Simulation summary

Within RPBE, a complex of interstitial oxygen and a lutetium vacancy in LuSi (lutetium monosilicide) (space group Cmcm, #63) (remark: not checked against measurements; probably only metastable against splitting into two defects) is found to have a formation energy relative to that of O's most stable site (extreme Lu-rich limit, where a native defect costs no energy) of 4.87 eV, a formation energy relative to that of O's most stable site (extreme Si-rich limit, where a native defect costs no energy) of 0.83 eV and a formation energy relative to that of O's most stable site (chemical potentials midway between their two extremes) of 2.37 eV.
Within DFT-r2SCAN, a complex of interstitial oxygen and an aluminum vacancy in Al6 Re1 (space group Cmcm, #63) (vacancy on the 8f Al site) (remark: not checked against measurements; only metastable, as the same atoms are lower as a pair) is found to have a formation energy relative to that of O's most stable site (extreme Al-rich limit, where a native defect costs no energy) of 1.60 eV, a formation energy relative to that of O's most stable site (extreme Re-rich limit, where a native defect costs no energy) of 1.15 eV and a formation energy relative to that of O's most stable site (chemical potentials midway between their two extremes) of 1.37 eV.
A complex of interstitial oxygen and a molybdenum vacancy in Al8 Mo3 (space group C2/m, #12) (vacancy on the 2a Mo site, cell with β = 101°) was studied in RPBE (remark: not checked against measurements), where its formation energy relative to that of O's most stable site (extreme Al-rich limit, where a native defect costs no energy) equals 0.00 eV, its formation energy relative to that of O's most stable site (extreme Mo-rich limit, where a native defect costs no energy) equals 0.87 eV and its formation energy relative to that of O's most stable site (chemical potentials midway between their two extremes) equals 0.00 eV.
Within RPBE, a complex of interstitial oxygen and an aluminum vacancy in Al1 Au1 (space group P21/m, #11) (vacancy on the 2e Al site whose nearest neighbor is Au at 2.59 Å, cell with β = 92°) (remark: not checked against measurements; a lower pair with a displaced host atom isn't counted; only metastable, as the same atoms are lower as a pair) is found to have a formation energy relative to that of O's most stable site (extreme Au-rich limit, where a native defect costs no energy) of 1.01 eV, a formation energy relative to that of O's most stable site (extreme Al-rich limit, where a native defect costs no energy) of 2.73 eV and a formation energy relative to that of O's most stable site (chemical potentials midway between their two extremes) of 1.87 eV.
Within RPBE, interstitial O next to a vacancy of Hf in HfSi (space group Pnma) (remark: not checked against measurements) is found to have a formation energy relative to that of O's most stable site (extreme Hf-rich limit, where a native defect costs no energy) of 5.51 eV, a formation energy relative to that of O's most stable site (extreme Si-rich limit, where a native defect costs no energy) of 0.00 eV and a formation energy relative to that of O's most stable site (chemical potentials midway between their two extremes) of 2.12 eV.